Calculated properties

HfZr3S8 (space group No. 166) by hybrid DFT (HSE06) → high-frequency relative permittivity 6.97, n 2.64, Δn 0.788, reflectance R (hν < Eg) 0.203, electronic part of the polarisability (αel) 44.4 Å³ per formula unit
VO2(M1) by PBEsol+U (remark: has imaginary modes) → high-frequency relative permittivity 11.1, n 3.32, Δn 0.235, reflectance R (hν < Eg) 0.289, electronic part of the polarisability (αel) 5.41 Å³ per formula unit, ωLO,max 769 cm⁻¹; vs measured: electronic permittivity 9.7, refractive index 2.76 (at 3400 nm)
avogadrite (KBF4) (space group Pnma) by DFT (r2SCAN) → high-frequency relative permittivity 1.82, ionic dielectric constant 3.49, n 1.35, Δn 0.002, reflectance R (hν < Eg) 0.022, electronic part of the polarisability (αel) 4.12 Å³ per formula unit; vs measured: refractive index 1.3 (avogadrite, at 589 nm), size of the birefringence 0.001
Ca2MgAs2 (space group Cmc21) by hybrid DFT (HSE06) → high-frequency relative permittivity 7.67, n 2.77, Δn 0.014, reflectance R (hν < Eg) 0.220, electronic part of the polarisability (αel) 20.6 Å³ per formula unit
BaSrTaN3 (space group C2/c) by DFT (r2SCAN) (remark: has imaginary modes) → high-frequency relative permittivity 6.39, n 2.53, Δn 0.296, reflectance R (hν < Eg) 0.188, electronic part of the polarisability (αel) 16.1 Å³ per formula unit, ωLO,max 799 cm⁻¹
C9H6N12S4Zn4 (space group No. 160) by hybrid DFT (HSE06) → high-frequency relative permittivity 3.09, n 1.76, Δn 0.189, reflectance R (hν < Eg) 0.076, electronic part of the polarisability (αel) 44.7 Å³ per formula unit
K4SnSb2F14 (space group No. 2) by hybrid DFT (HSE06) → high-frequency relative permittivity 2.18, n 1.48, Δn 0.047, reflectance R (hν < Eg) 0.037, electronic part of the polarisability (αel) 23.0 Å³ per formula unit
BaAs2F8 (space group C2/m) by r2SCAN and r2SCAN+rVV10 (remark: has imaginary modes) → high-frequency relative permittivity 2.53, n 1.59, Δn 0.084, reflectance R (hν < Eg) 0.052, electronic part of the polarisability (αel) 12.9 Å³ per formula unit, ωLO,max 682 cm⁻¹
AgPtPS2 (space group Cmc21) by hybrid DFT (HSE06) → high-frequency relative permittivity 11.6, n 3.41, Δn 0.287, reflectance R (hν < Eg) 0.299, electronic part of the polarisability (αel) 17.1 Å³ per formula unit
K2NaMoF6 (space group Fm-3m) by r2SCAN+U and HSE06 (remark: has imaginary modes) → high-frequency relative permittivity 2.06, n 1.44, Δn 0.000, reflectance R (hν < Eg) 0.032, electronic part of the polarisability (αel) 9.57 Å³ per formula unit, ωLO,max 566 cm⁻¹
Ca2AlTiSi2O9F (space group P1) by DFT (r2SCAN) → high-frequency relative permittivity 3.25, ionic dielectric constant 8.63, n 1.80, Δn 0.092, reflectance R (hν < Eg) 0.082, electronic part of the polarisability (αel) 18.3 Å³ per formula unit
Zr2Pd2AlSb (space group No. 122) by DFT (r2SCAN) → high-frequency relative permittivity 19.0, ionic dielectric constant 4.23, n 4.36, Δn 0.021, reflectance R (hν < Eg) 0.393, electronic part of the polarisability (αel) 25.3 Å³ per formula unit
Ba2RuF8 (space group No. 12) by r2SCAN and HSE06 → high-frequency relative permittivity 2.28, ionic dielectric constant 4.03, n 1.51, Δn 0.055, reflectance R (hν < Eg) 0.041, electronic part of the polarisability (αel) 14.1 Å³ per formula unit
Ag7AlF12 (space group P-1) by hybrid DFT (HSE06) → high-frequency relative permittivity 4.63, n 2.15, Δn 0.802, reflectance R (hν < Eg) 0.133, electronic part of the polarisability (αel) 35.5 Å³ per formula unit
Ho2Ti2O7 (space group Fd-3m) by hybrid DFT (HSE06) → high-frequency relative permittivity 4.88, n 2.21, Δn 0.000, reflectance R (hν < Eg) 0.142, electronic part of the polarisability (αel) 17.1 Å³ per formula unit
Cu2MgTiS4 (space group I-42m) by hybrid DFT (HSE06) → high-frequency relative permittivity 7.09, n 2.66, Δn 0.234, reflectance R (hν < Eg) 0.206, electronic part of the polarisability (αel) 25.0 Å³ per formula unit